| compound | space group | theory | result |
|---|---|---|---|
| Ag2Ta2(P2O7)3 | P63/m | DFT (r2SCAN) | Ag 4d orbital occupancy per atom 9.9; occupied Ag 4d band center relative to the valence band maximum -0.59 eV; Ta 5d orbital occupancy per atom 2.2; occupied Ta 5d band center relative to the valence band maximum -6.70 eV; P 3p orbital occupancy per atom 1.0; occupied P 3p band center relative to the valence band maximum -6.96 eV |
| K5NaI6 | C2/m, no. 12 | r2SCAN+rVV10 | K 3p orbital occupancy per atom 6.0; occupied K 3p band center relative to the valence band maximum -12.29 eV; I 5p orbital occupancy per atom 5.7; occupied I 5p band center relative to the valence band maximum -0.64 eV |